We ran r2SCAN+rVV10 with HSE06 band edges on rhombohedral Al2O3 (0001) contacted by YbPd (111) (remark: this method failed a lab check: a barrier's change between two metals on one substrate) and found that its n-SBH is 3.76 eV and its p-SBH is 4.44 eV. When CuInS2 (110) contacted by Ag (110) is calculated with r2SCAN+rVV10 with HSE06 band edges (remark: this method failed a lab check: a barrier's change between two metals on one substrate), the n-SBH is 0.286 eV and the p-SBH is 0.903 eV. When amorphous Si3N4 on GaN is calculated with r2SCAN with hybrid band edges (remark: a learned potential made the glass; this method failed a lab check: barrier for electrons), the conduction-edge offset (Si3N4 minus GaN) is 1.59 eV. When the interface of GaN with Si3N4 is measured, the conduction band offset is 2.5 eV (Si3N4's edge is the higher, MBE film, in situ XPS). When Cd on AlAs(001) is calculated with r2SCAN with HSE06 band edges (remark: this method failed a lab check: a barrier's change between two contacts on one III–V crystal; this method failed a lab check: a barrier's change between two nitrides or other such compounds on Si or Ge), the n-SBH is 1.38 eV and the p-SBH is 0.611 eV. When NaCl (110) contacted by Cu3Ge (001) is calculated with r2SCAN+rVV10 with HSE06 band edges (remark: this method failed a lab check: a barrier's change between two metals on one substrate), the n-SBH is 3.02 eV and the p-SBH is 3.67 eV. When LiAlGe (110) contacted by Ni2Si (001) is calculated with r2SCAN+rVV10 with HSE06 band edges (remark: this method failed a lab check: a barrier's change between two metals on one substrate), the n-SBH is 0.205 eV and the p-SBH is 0.120 eV. We ran r2SCAN+rVV10 with HSE06 band edges on CdSiAs2 (110) contacted by Er (10-11) (remark: this method failed a lab check: a barrier's change between two metals on one substrate; 4f levels left out) and found that its n-SBH is 0.779 eV and its p-SBH is 0.675 eV. We ran r2SCAN+rVV10 with HSE06 band edges on Cu2HgGeS4 (110) contacted by TiN (100) (remark: this method failed a lab check: a barrier's change between two metals on one substrate) and found that its n-SBH is 0.530 eV and its p-SBH is 0.553 eV. We ran r2SCAN+rVV10 with HSE06 band edges on 1L GaSe contacted by Al (100) (remark: this method failed a lab check: a barrier's change between two contacts, against spectra) and found that its n-SBH is 1.02 eV and its p-SBH is 1.97 eV. We ran r2SCAN with HSE06 band edges on a Hf/InGaP2 (001) Schottky junction (remark: this method failed a lab check: a barrier's change between two contacts on one III–V crystal; this method failed a lab check: a barrier's change between two nitrides or other such compounds on Si or Ge) and found that its n-SBH is 0.795 eV and its p-SBH is 0.939 eV. When CdZnTe2 (001) [zincblende (100)] contacted by Ir (100) is calculated with r2SCAN+rVV10 with HSE06 band edges (remark: this method failed a lab check: a barrier's change between two metals on one substrate), the n-SBH is 0.933 eV and the p-SBH is 0.596 eV. When ZnTe (100) contacted by TaRu (101) is calculated with r2SCAN+rVV10 with HSE06 band edges (remark: this method failed a lab check: a barrier's change between two metals on one substrate), the n-SBH is 1.52 eV and the p-SBH is 0.518 eV. When the Ir (001)/MgO (001) (rock salt type) interface is calculated with r2SCAN+rVV10 with HSE06 band edges, the n-SBH is 3.90 eV. When Im-3m Cr(100) on R3m InSe(0001) is calculated with r2SCAN+rVV10 with HSE06 band edges (remark: this method failed a lab check: a barrier's change between two metals on one substrate), the n-SBH is 0.774 eV and the p-SBH is 0.350 eV. When CrN (100) contacted by Mo2N (001) is calculated with r2SCAN+rVV10 with HSE06 band edges (remark: this method failed a lab check: a barrier's change between two metals on one substrate), the n-SBH is 0.162 eV and the p-SBH is 1.46 eV. We ran r2SCAN+rVV10 with HSE06 band edges on Fm-3m Pt(110) on Pnma YScO3(100) (remark: this method failed a lab check: a barrier's change between two metals on one substrate) and found that its n-SBH is 3.59 eV and its p-SBH is 2.71 eV. We ran r2SCAN+rVV10 with HSE06 band edges on 1L GeS contacted by Cd (0001) (remark: this method failed a lab check: a barrier's change between two contacts, against spectra) and found that its n-SBH is 0.741 eV and its p-SBH is 1.66 eV. When a Ru2Si/BP (001) Schottky junction is calculated with r2SCAN with HSE06 band edges (remark: this method failed a lab check: a barrier's change between two contacts on one III–V crystal; this method failed a lab check: a barrier's change between two nitrides or other such compounds on Si or Ge), the n-SBH is 1.41 eV and the p-SBH is 0.541 eV. We ran r2SCAN+rVV10 with HSE06 band edges on HfO2 (010) (Pbca) contacted by Nb2Se3 (10-1), coincidence cell 2 (remark: this method failed a lab check: a barrier's change between two metals on one substrate) and found that its n-SBH is 2.29 eV and its p-SBH is 3.71 eV. When P-62m TaN(11-20) on R3c LiNbO3(11-20) is calculated with r2SCAN+rVV10 with HSE06 band edges (remark: this method failed a lab check: a barrier's change between two metals on one substrate), the n-SBH is 0.797 eV and the p-SBH is 4.24 eV. We ran r2SCAN+rVV10 with HSE06 band edges on hexagonal MoS2 (0001) contacted by MoSi2 (001) (remark: this method failed a lab check: a barrier's change between two metals on one substrate) and found that its n-SBH is 0.639 eV and its p-SBH is 0.807 eV. We ran r2SCAN+rVV10 with HSE06 band edges on P-3m1 Co2AlSi2(01-11) on P-4m2 Ga2AsP(100) [zincblende (110)] (remark: this method failed a lab check: a barrier's change between two metals on one substrate) and found that its n-SBH is 1.35 eV and its p-SBH is 0.414 eV. When monoclinic HfO2 (111) contacted by Na (110) is calculated with r2SCAN+rVV10 with HSE06 band edges (remark: this method failed a lab check: a barrier's change between two metals on one substrate), the n-SBH is 0.755 eV and the p-SBH is 4.91 eV. We ran r2SCAN+rVV10 with HSE06 band edges on Pm-3m YB6(111) on C2/c CaGa4O7(110) (remark: this method failed a lab check: a barrier's change between two metals on one substrate) and found that its n-SBH is 0.489 eV and its p-SBH is 4.00 eV.